Simulation summary

1. Sn$_{2}$PbSi$_{5}$ (tin lead silicide) in P$\bar{4}$2m, -2.25% uniaxial strain along [001], other dimensions held: vdW-DF3-opt1 near-Fermi-level density of states (DOS, window half-width ≈ 0.2 eV) 0.024 states/eV per atom, strain energy E$_{s}$ 4.271 meV/atom, axial stress under uniaxial loading (tensile positive) -2.256 GPa
2. PtInF$_{6}$ (platinum indium fluoride) in C2/m: HSE06 hybrid DFT (remark: doubtful: the average over energy may be far from the value at the Fermi level itself, and can even change the other way) near-Fermi-level density of states (DOS, window half-width ≈ 0.2 eV) 0.532 states/eV per atom